compound; theory; result
Σ13(134) Rh grain boundary with S at interstitial site 3; r2SCAN (on a learned potential's structure, mesh ang: 44); ΔE_seg per defect -2.62 eV
Ru (10-13) GB decorated with C on the dilated substitutional site; PET-MAD (a learned potential, grain ang: 20, relaxed ang: 14); "ΔE_seg per defect 1.65 eV; interfacial energy of the grain boundary 1.82 J m⁻²; excess volume ΔV/A 0.929 Å"
S-decorated Cu Σ27(115) grain boundary (structure II, interstitial position 3); DFT (r2SCAN); "ΔE_seg per defect -0.49 eV; interfacial energy of the grain boundary 0.34 J m⁻²; excess volume ΔV/A 1.14 Å; RA product 0.663 fΩ m²"